ωB97M-V//r²SCAN+rVV10 predicts that the reaction O-[C3H9Si]* + Cu(hfac)2 → O-Cu(hfac)* + [C3H9Si]hfac (Cu(hfac)2 = bis(hexafluoroacetylacetonato)copper) at a full inhibitor layer of (dimethylamino)trimethylsilane (bound by SiMe3(NMe2) + H* → SiC3H9* + C2H7N; 0.7 per nm²) on methyl-functionalized amorphous SiO<sub>2</sub> (model of SiOCH) with 2.8 Si-CH<sub>3</sub>/nm² and 1.4 OH/nm² (in-plane cell area 1.45 nm²) (remark: not checked against measurements; an unconfirmed saddle; crowded by its periodic images; one patch of a glass that a learned potential made; the slab may have a lower form) has an activation barrier from the adsorbed state of 1.93 eV.

rev-vdW-DF2//r²SCAN+rVV10 predicts that the reaction [C6H5S]* + HfCp(NMe2)3 → NMe2* + [C6H5S]Hf(C5H5)(NMe2)2* (HfCp(NMe2)3 = (cyclopentadienyl)tris(dimethylamido)hafnium) at a full inhibitor layer of benzenethiol (bound by PhSH → C6H5S* + ½ H2; 1.9 per nm²) on bare Ru(0001) surface (in-plane cell area 1.57 nm²) (remark: not checked against measurements; an unconfirmed saddle) has a saddle-point energy relative to the isolated reactants of 1.49 eV and an activation barrier from the adsorbed state of 2.25 eV.

HSE06-D3(BJ)//r²SCAN+rVV10 gives the reaction O-H* + LaCp3 → O-La(C5H5)2* + CpH (LaCp3 = tris(cyclopentadienyl)lanthanum) at a full inhibitor layer of butanethiol (bound by BuSH + OH* → C4H9S* + H2O; 3.3 per nm²), less one molecule per cell, on amorphous HfO2 with 6.7 OH per nm² (1.19 nm² cell) (remark: not checked against measurements; one patch of a glass that a learned potential made) a saddle-point energy relative to the isolated reactants of -0.66 eV, an activation barrier from the adsorbed state of 0.89 eV, a ΔE‡ shift of the TS level by the inhibitor (inhibited − uninhibited, best site on each) of 0.68 eV, a reaction energy from the separated reactants to the adsorbed products of -1.03 eV and a reaction energy between isolated reactants and isolated products of -0.37 eV.

r²SCAN+rVV10 gives H2O adsorbed on a full inhibitor layer of butyl(dimethylamino)dimethylsilane (bound by SiMe2(nBu)(NMe2) → SiC8H20N* + ½ H2; 1.3 per nm²) on bare Cu(111) surface (in-plane cell area 1.48 nm²) a change in the cell's dipole moment on adsorption (positive if its positive end points outward) of -0.19 e Å, an adsorbate-induced work function shift of 0.23 eV, a ZPE correction to the adsorption energy of 0.03 eV and a molar entropy of adsorption (harmonic) at 250 °C and 1 bar of -100 J/(mol K).

rev-vdW-DF2//r²SCAN+rVV10 predicts that the reaction O-H* + Si(nPr)(OMe)3 → O-Si(nPr)(OMe)2* + MeOH (Si(nPr)(OMe)3 = trimethoxy(propyl)silane) on β-Si<sub>3</sub>N<sub>4</sub>(0001) slab carrying 6.0 OH and 6.0 NH surface groups per nm² (in-plane cell area 1.50 nm²) (remark: r2SCAN+rVV10 missed its lab check on barriers; a lower path may exist; the slab has a lower form) has an activation barrier from the adsorbed state of 1.16 eV and a saddle-point energy relative to the isolated reactants of 0.22 eV.

transition-state theory on optB88-vdW//r²SCAN+rVV10 predicts that the reaction Ru(EtCp)2 → C14H17Ru* + H* (by C-H scission; Ru(EtCp)2 = bis(ethylcyclopentadienyl)ruthenium) at a full inhibitor layer of aniline (bound by aniline → C6H6N* + ½ H2; 4.3 per nm²), less one molecule per cell, on pristine (110) surface of NiAl (10 Pa gas pressure, 0.92 nm² cell) (remark: not checked against measurements; crowded by its periodic images; with estimated vibrations) has a k<sub>B</sub> T² d ln k/dT for the reaction from the adsorbed state at 250 °C of 1.84 eV and a decadic logarithm of the rate coefficient in s⁻¹ for reaction out of the adsorbed state at 250 °C of -3.7.

transition-state theory on r²SCAN+rVV10 predicts that (1-ethyl-1,4-cyclohexadiene)(ethylbenzene)ruthenium adsorbed on OH-covered wurtzite CoO(0001) (5.7 bridging OH/nm²) as a model for the native oxide on Co (in-plane cell area 1.40 nm²) (remark: not checked against measurements; crowded by its periodic images) has an Arrhenius desorption activation energy of the intact molecule at 250 °C of 0.96 eV, a log10 of the frequency factor for molecular desorption in s⁻¹ at 250 °C of 18.4, a log10 of the molecular desorption rate constant in s⁻¹ at 150 °C of 6.9, a log10 of the molecular desorption rate constant in s⁻¹ at 250 °C of 9.2, a log10 of the molecular desorption rate constant in s⁻¹ at 350 °C of 10.6 and a log10 of the molecular desorption rate constant in s⁻¹ at 450 °C of 11.7.

transition-state theory on rev-vdW-DF2//r²SCAN+rVV10 predicts that the reaction C6H5S* + H2 → PhSH + H* at a full inhibitor layer of benzenethiol (bound by PhSH → C6H5S* + ½ H2; 2.8 per nm²) on pristine (100) surface of TiN (10 Pa gas pressure, 1.78 nm² cell) (remark: r2SCAN+rVV10 missed its lab check on layers' densities and losses) has a k<sub>B</sub> T² d ln k/dT for the reaction from the adsorbed state at 250 °C of 0.83 eV, a decadic logarithm of the rate coefficient in s⁻¹ for reaction out of the adsorbed state at 250 °C of 4.6, a lg(k<sub>rev</sub>/s⁻¹), T = 250 °C of 12.6 and a log10 of the reaction probability at 250 °C of -16.8.

transition-state theory on r²SCAN+rVV10 gives the reaction [C8H11O2Si]* + Mo(CO)6 → [C8H11O2Si]Mo(CO)5* + CO at a full inhibitor layer of trimethoxy(phenyl)silane (bound by SiPh(OMe)3 + H* → SiC8H11O2* + CH4O; 1.8 per nm²), less one molecule per cell, on a-Al<sub>2</sub>O<sub>3</sub> with a surface OH coverage of 7.2 per nm² (10 Pa gas pressure, 1.11 nm² cell) (remark: not checked against measurements; one patch of a glass that a learned potential made; the slab has a lower form; with estimated vibrations) a log10 of the prefactor of the reaction from the adsorbed state in s⁻¹ at 250 °C of 13.0 and a decadic logarithm of the rate coefficient in s⁻¹ for reaction out of the adsorbed state at 250 °C of -1.1.

transition-state theory on optB88-vdW//r²SCAN+rVV10 gives the reaction Hf(NMe2)4 → Hf(NMe2)3* + NMe2* (Hf(NMe2)4 = tetrakis(dimethylamido)hafnium) at a full inhibitor layer of aniline (bound by aniline → C6H6N* + ½ H2; 2.7 per nm²) on bare W(110) surface (10 Pa gas pressure, 1.48 nm² cell) (remark: not checked against measurements; the inhibitors move aside, over an unknown barrier; with estimated vibrations) a decadic logarithm of the rate coefficient in s⁻¹ for reaction out of the adsorbed state at 250 °C of -9.6.

HSE06-D3(BJ)//r²SCAN+rVV10 gives the reaction O-H* + MoCl5 → O-MoCl4* + HCl at a full inhibitor layer of bis(dimethylamino)dimethylsilane (bound by SiMe2(NMe2)2 + H* → SiC4H12N* + C2H7N; 2.0 per nm²) on amorphous MoO<sub>3</sub> surface bearing 4.1 OH groups per square nanometer, a model of the native oxide on Mo metal (in-plane cell area 1.46 nm²) (remark: not checked against measurements; its electronic state is in doubt; one patch of a glass that a learned potential made) a reaction energy from the separated reactants to the adsorbed products of -0.40 eV and a reaction energy between isolated reactants and isolated products of -0.13 eV.

optB88-vdW//r²SCAN+rVV10 predicts that MoO2Cl2 adsorbed on a full inhibitor layer of butylphosphonic acid (bound by BuPO3H2 → PC4H10O3* + ½ H2; 5.4 per nm²) on bare Co(0001) (1.47 nm² cell) (remark: not checked against measurements) has an adsorption energy for molecular (undissociated) adsorption, negative if favorable of -0.50 eV.

transition-state theory on rev-vdW-DF2//r²SCAN+rVV10 gives H2 adsorbed on amorphous WO3 with 4.1 OH per nm² (a model of tungsten's native oxide), carrying the product of O-H* + Ru(EtCp)(NC4H4) → O-Ru(EtCp)* + pyrrole (10 Pa gas pressure, 1.46 nm² cell) (remark: not checked against measurements; includes a rearrangement of the surface; one patch of a glass that a learned potential made; the reference surface relaxed to a lower form) a base-10 logarithm of the equilibrium fractional coverage of the intact adsorbate at 250 °C, without reactions of -7.0.

transition-state theory on rev-vdW-DF2//r²SCAN+rVV10 predicts that the reaction Ge-H* + RuCp2 → Ge-Ru(C5H5)* + CpH (RuCp2 = bis(cyclopentadienyl)ruthenium) on Si0.5Ge0.5(100)-(2×1), with one H on each dimer atom (1.22 nm² cell, gas at 10 Pa) (remark: this method missed its lab check on sticking probabilities; one random arrangement of the alloy; with estimated vibrations) has a decadic logarithm of the rate coefficient in s⁻¹ for reaction out of the adsorbed state at 250 °C of -2.6.

rev-vdW-DF2//r²SCAN+rVV10 gives H2 adsorbed on AlN(0001), with NH2 on three in four of the top Al atoms and NH3 on the rest, carrying the product of N-H* + MoCp2H2 → N-MoH2(C5H5)* + CpH (in-plane cell area 1.00 nm²) (remark: not checked against measurements; the polar slab has an unscreened field; the precursor's own reaction is doubtful) an adsorption energy for molecular (undissociated) adsorption, negative if favorable of -0.08 eV.

transition-state theory on optB88-vdW//r²SCAN+rVV10 predicts that H2O adsorbed on a full inhibitor layer of ethanol (bound by EtOH → C2H5O* + ½ H2; 4.2 per nm²) on bare Pt(111) surface (10 Pa gas pressure, 1.67 nm² cell) (remark: r2SCAN+rVV10 missed its lab check on layers' densities and losses) has a base-10 logarithm of the equilibrium fractional coverage of the intact adsorbate at 250 °C, without reactions of -5.9.